First-principles data

Task: estimate the LAK on r2SCAN geometries result for an O atom (bonded to 2 In and 2 Zn; 3.47 Å from the defect) at an O vacancy holding one H (charge -1; as H on metal; the missing O was bonded to 1 In and 3 Zn; nearest metals In at 1.4 Å, Zn at 2.2 Å, Zn at 2.4 Å, Zn at 3.0 Å and In at 3.2 Å) in amorphous-phase InGaZnO$_4$ (remark: such values missed their lab check; a learned potential made the glass; metals trap two of the electrons, and in HSE06 such forms are almost never as stable as charge +1; includes a lasting rearrangement of the glass).
Answer: C_Q(¹⁷O) 3.37 MHz